First-principles data

Q: What does HSE06 on r2SCAN geometries give for an O atom (bonded to 1 In and 3 Zn; 2.80 Å from the defect) at an O vacancy (charge +2; the missing O was bonded to 3 In and 1 Zn; nearest metals In at 2.3 Å, In at 2.4 Å, In at 2.7 Å, Zn at 2.8 Å and Zn at 3.2 Å) in indium zinc oxide (amorphous, 1 In per 5 Zn) (remark: such values missed their lab check; a learned potential made the glass)?
A: The ¹⁷O C_Q is 4.55 MHz.

Task: estimate the rev-vdW-DF2 result for an ordered monolayer of the phosphonic acid C11H23O3P (R-PO(OH)2 → RPO3H* + ½ H2, R = undec-10-enyl) on clean tantalum (110) surface (Γ = 5.21 molecules nm⁻², 2/cell) (remark: this kind of calculation missed its lab check; such changes were mostly too negative).
Answer: work function difference (coated minus uncoated) -2.34 eV

Q: What does TASK on r2SCAN geometries give for R3m-phase InGaZnO4 doped on the Zn site at Tl/(Tl + Zn) = 25 at.% (3.1×10²¹ Tl atoms/cm³) (crystal with separate Ga and Zn layers, neutral dopants in a periodic supercell, undoped r2SCAN lattice parameters, without SOC) (remark: not checked against measurements; its carriers are neither clearly free nor bound)?
A: The ΔE_VBM (doped minus undoped, host cores aligned) is -0.220 eV, the spectral weight retained by the valence band edge is 87 %, the Tl character of the VBM is 2.4 % and the valence band edge spin splitting (minority minus majority) is 0.069 eV.

Task: estimate the LC-ωPBE-D3(BJ)/SMD//B3LYP-D4 with no outer waters result for the aqueous conversion of [Nb(C6H4O2)(C6H5O2)(OH)2(H2O)] (distorted octahedral, singlet, ligand bound by 3 phenolic O, protonated at phenolic O) to [Nb(C6H4O2)2(OH)(H2O)2] (pentagonal bipyramidal, singlet, ligand bound by 4 phenolic O) (balanced by liquid water; ligand, in any protonation state: catecholate) (remark: not checked against measurements).
Answer: change in standard Gibbs free energy at 25 °C 11.2 kJ mol⁻¹

Q: What does LC-ωPBE-D3(BJ)/SMD//B3LYP-D4 give for the aqueous cleavage of the Ge-O bond of Ge(OH)3-OGe(OH)3 (a cluster model of GeO2) by HF (1 further explicit water, etchant at 1 mol/L, associative path) (remark: this method missed its lab check)?
A: The Gibbs free energy barrier at 25 °C (largest rise from the reactants or any preceding minimum) is 40.2 kJ mol⁻¹ and the log10 k (Eyring, per bond, k in s⁻¹, 25 °C, 1 M etchant) is 5.7.

Task: estimate the r2SCAN molecular dynamics result for the recoil ejection of W from the surface of H-modified W(110) (7.1 H nm⁻² added to the bare surface) (W launched straight out along the surface normal, 10×W-W + 3×W-H bonds, 1.07 Å under the highest atom, A = 0.85 nm², T = 0 K) (remark: this method missed its lab check on differences between elements' cohesive energies; the free atom's calculated spin isn't the real one's; it probably has to squeeze past another atom; from the kinematics of one elastic head-on hit from behind, so not a sputtering threshold).
Answer: minimum He ion energy needed to transfer the threshold recoil energy 131 eV, minimum Ne ion energy needed to transfer the threshold recoil energy 30.6 eV, minimum Ar ion energy needed to transfer the threshold recoil energy 18.6 eV, minimum Kr ion energy needed to transfer the threshold recoil energy 12.7 eV, minimum Xe ion energy needed to transfer the threshold recoil energy 11.2 eV and electron beam energy at the knock-on threshold 582 keV

Q: What does B3LYP-D4/C-PCM give for the third transition state in the aqueous cleavage of the Si-N bond of SiF3-N(SiH3)2 (a cluster model of silicon nitride) by HF (4 further explicit waters, etchant at 1 mol/L, associative path; at this point: Si-O forms)?
A: The distance between the central Si and the leaving N is 1.953 Å, the modulus of the imaginary frequency ω_i is 80 cm^-1, the internuclear distance of the nascent Si–O bond is 3.045 Å and the forming bond–leaving group bond angle is 86 degrees.

Task: estimate the r2SCAN+rVV10 result for Re_5 cluster supported on a MoSe2 monolayer (most stable 3D or vertical isomer).
Answer: shortest Re-Re internuclear distance in the cluster 2.27 Å, minimum distance to surface Se atoms 2.40 Å, net Bader charge of the cluster 0.98 e, Hirshfeld net spin population N↑ − N↓ of the cluster 0.5 Bohr magnetons and adhesion energy from a single-point free-cluster reference at the supported geometry (positive if bound) 5.41 eV

Q: What does HSE06-D3(BJ)//r2SCAN+rVV10 give for the reaction Sc* + 3 CH3OH(g) → Sc vacancy holding 3 H + Sc(OCH3)3(g) at a top Sc atom (originally bonded to 5 O) on clean bixbyite Sc2O3(111) (periodic surface cell, 1.67 nm² in area) (remark: r2SCAN+rVV10 missed its lab check on which materials etch)?
A: The overall reaction energy, normalised to the number of atoms removed is 1.57 eV.

Task: estimate the PBEsol on r2SCAN geometries result for La_i in amorphous W2C (seeded in the largest open-volume sites and relaxed, site-averaged) (remark: the same calculation in r2SCAN missed its lab check; a learned potential made the glass; other atoms move most in some hops; some hops don't start from their lowest state; single hops understate the barrier to diffusion).
Answer: minimum single-hop barrier 3.62 eV and saddle-point energy of the lowest-barrier hop relative to bulk La 5.86 eV

Q: What does B3LYP-D4/C-PCM give for the third transition state in the aqueous cleavage of the Ti-N bond of TiF3-NHTi(OH)3 (a cluster model of the oxidised surface of a nitride of Ti) by HO2⁻ (keeping its O-O bond) (3 further explicit waters, etchant at 1 mol/L, a path on which the metal first binds the new group; at this point: 2 H transfers)?
A: The distance between the central Ti and the leaving N is 2.096 Å and the modulus of the imaginary frequency ω_i is 522 cm^-1.

Q: What does HSE give for substitutional indium complexed with substitutional selenium in diamond cubic elemental silicon (#227) (charge 0, spin 1/2, about C3v symmetry, nucleus: Si with 4 Si at 2.35 to 2.36 Å, 3.86 Å from the atom with the most spin, mean of 3 alike) (remark: probably depends on the cell's size)?
A: The spin density integrated over the atom's Voronoi cell is 0.009 electrons, the spin-up minus spin-down s occupation in the atom's PAW sphere is 0.001 electrons and the p-orbital spin population in the atom's PAW sphere is 0.001 electrons.